Calculated properties

According to MACE-MPA-0 (machine-learned potential), monoclinic Ag3Cl4Li in #12 has a bulk modulus of 34 GPa.